## 2H-tungsten diselenide, nitrogen–phosphorus complex (N$_{\mathrm{Se}}$–P$_{\mathrm{Se}}$), 2H polytype, at the measured lattice, charge 0
r2SCAN results
Bader charge of Se (one atom 5.2 Å from the defect's centre): -0.56 e